Computed values

We ran r2SCAN meta-GGA on C2 S3 Te1 Y6 in C2/m, monoclinic and found that its nearest-neighbour Y–C distance is 2.46 Å, its nearest-neighbour Y–S distance is 2.65 Å and its nearest-neighbour Y–Te distance is 2.95 Å.
When Cs3PbPu2O9 in Cm is calculated with r2SCAN meta-GGA, the nearest-neighbour Pu–O distance is 1.82 Å, the nearest-neighbour Pb–O distance is 2.27 Å and the nearest-neighbour Cs–O distance is 3.07 Å.